Calculated properties

Crystal	Space group	Method	Strongest Raman line [cm-1]	Strongest Raman line percent of area	Strongest Raman line efficiency [×10⁻⁹ per cm per sr]	Total Raman efficiency [×10⁻⁹ per cm per sr]	Mean electronic permittivity	experiment
La2ZnTi3O10	I-4m2	DFT-r2SCAN	260	19	410	2200	5.28	-
Na2In2SiS6	Cc	DFT-r2SCAN	285	6	87	1400	4.16	-
SrCaZn₂F₈	I4̄, No. 82	DFT-r2SCAN	479	27	11	41	2.25	-
KNdGeS₄	P2₁, No. 4	r2SCAN+rVV10 and r2SCAN	377	33	650	2000	4.57	-
Na4MgGe2Se6	C2	DFT-r2SCAN	193	40	1400	3600	5.09	-
NaInSi₂O₆ clinopyroxene	-	DFT-r2SCAN	314	22	26	120	2.87	-
ordered Hg₀.₅Zn₀.₅S	Pmn2₁, No. 31	DFT-r2SCAN	61	25	620	2500	6.89	-
Sr₇CaPd₂O₁₂	R32, No. 155	DFT-r2SCAN	551	42	880	2100	4.52	-
ordered Sc₀.₂₅Al₀.₇₅N	Cm, No. 8	DFT-r2SCAN	751	15	41	280	4.81	-
magnesium telluride (MgTe)	R3m, No. 160	r2SCAN+rVV10 and r2SCAN	239	41	11	26	4.96	-
CaTi₂F₁₀	C2, No. 5	DFT-r2SCAN	629	19	26	130	2.18	-
BaSbAsO₆	P312, No. 149	DFT-r2SCAN	700	76	220	280	3.29	-
orthorhombic gallium(III) selenide	Imm2, No. 44	r2SCAN+rVV10 and r2SCAN	143	63	5100	8100	6.97	Ga2Se3 (phase not stated): electronic permittivity 8.9
Zn8TeSe7	F-43m	DFT-r2SCAN	174	26	24	93	6.63	-
SiO2	C222	DFT-r2SCAN	275	13	5.7	44	1.95	SiO2 (amorphous): electronic permittivity 2.13 (293 K, square of refractive index)
C₁₂H₁₀CdN₂O₄	I4₁22, No. 98	r2SCAN+rVV10 and r2SCAN	122	14	200	1400	2.86	-